PBE gives TaTiRu2Rh2Co2 in #47 (ε_biax = +2.4% in the (001) plane) a D(E) averaged from about 0.2 eV below to about 0.2 eV above EF of 1.047 states/eV per atom. PBE gives SiGe in #156 a min. optical phonon freq. at Γ (imag. as negative) of 70.46 cm-1. PBEsol predicts that cubic perovskite PbSnO3 has a Poisson's ratio (Voigt–Reuss–Hill average) of 0.275, a longitudinal sound speed in the polycrystalline material of 5.505 km/s, a vt (polycrystal) of 3.068 km/s and a ΘD (elastic) of 426.8 K. PBE predicts that GdCuAl in #194 has a net magnetic moment μ of 2.5 μB per atom. When GdCuAl (Fe2P type, P-62m) is measured, the saturation moment per atom is 2.33 μB (printed per rare-earth atom).